According to rev-vdW-DF2//r²SCAN+rVV10, the etch step (*Si)3SiCl + Cl2(g) → (*Si)2SiCl2 + *SiCl (Cl2 breaking the Si-Si back bond) on Si(111), with one H on each top Si atom (1.15 nm² cell) (remark: r2SCAN+rVV10 missed its lab check on barriers; a ligand bridges two atoms, which the equation doesn't show; a lower path may exist; other bonds change too) has a backward reaction barrier of 0.89 eV.
According to rev-vdW-DF2//r²SCAN+rVV10, the etch step (*O)2SiF2 + HCl(g) + H2O(g) → (*O)SiClF2 + *OH + H2O(g) (HCl breaking the Si-O back bond, with H2O as the proton's relay) on (0001) face of alpha-quartz SiO₂ bearing 9.7 geminal silanols per square nanometer (1.44 nm² cell) (remark: r2SCAN+rVV10 missed its lab check on barriers; a higher saddle may lie on the way; the saddle covers only a later part of the step; the saddle covers only part of the step) has a reverse activation energy relative to the adsorbed products of 0.46 eV.
According to r²SCAN, an O vacancy near the interface of amorphous SiO2 on amorphous InGaZnO4 (3.3 Å into the amorphous InGaZnO4 from interface 1, total charge +1, reaction: H in the O vacancy → the vacancy + H on a nearby anion) (remark: one path at one site in one model; not checked against measurements) has an activation energy for the reverse reaction, Ea,r of 1.35 eV.
At the HSE06-D3(BJ)//r²SCAN+rVV10 level, the etch step (*Ge)SiCl3 → *GeCl + SiCl2(g) (SiCl2 leaving; once the site has reacted with 2 HCl) on Si₀.₅Ge₀.₅(100)-(2×1):Cl (one Cl per dimer atom) (at the Si that starts bonded to Cl at 2.03, Cl at 2.03, Cl at 2.04 and Ge at 2.43 Å, whose 2.03 Å bond breaks, whose 2.43 Å bond breaks, 1.22 nm² cell) (remark: r2SCAN+rVV10 missed its lab check on barriers; includes the strain of a crowded layer; may include the relief of strain in an etched pit; one random arrangement of the alloy) shows a reverse activation energy relative to the adsorbed products of 0.54 eV.
At the RPBE//r²SCAN+rVV10 level, the etch step (*Ge)2GeCl2 + HCl(g) → (*Ge)GeCl3 + *GeH (HCl breaking the Ge-Ge back bond; once the site has reacted with 1 HCl) on mono-Cl-terminated Ge(111), one Cl per top-layer Ge (1.25 nm² cell) (remark: r2SCAN+rVV10 missed its lab check on barriers; a barrierless path may exist; a higher saddle may lie on the way; includes the strain of a crowded layer; other bonds change too; the product isn't quite the equation's; the saddle covers only a later part of the step; the saddle covers only part of the step) shows a backward reaction barrier of 1.52 eV.
According to r²SCAN+rVV10, a Si dangling bond back-bonded to three O atoms near the interface of SiO₂ on Si₀.₇₅Ge₀.₂₅(001) strained to Si (3.6 Å into the amorphous SiO2 from interface 2, total charge 0, reaction: Si• + HCl → Si-Cl + H) (remark: one path at one site in one model; the released atom ends up bonded, not free; an end point may not be fully relaxed; more than one step, with one saddle converged; not checked against measurements) has an activation energy for the reverse reaction, Ea,r of 1.76 eV.
According to RPBE, a Si dangling bond (backed by one Ge, one O and one Si) near the interface of HfO₂/SiO₂ on Si₀.₇₅Ge₀.₂₅(001) strained to Si (0.6 Å into the Si0.75Ge0.25 from interface 1, the upper (001) face of Si0.75Ge0.25 against SiO2, total charge 0, reaction: Si• + NH3 → Si-NH2 + H) (remark: one path at one site in one model; the bonds that change differ from those named; the released atom ends up bonded, not free; the products have a lower arrangement; not checked against measurements) has an activation energy for the reverse reaction, Ea,r of 0.11 eV.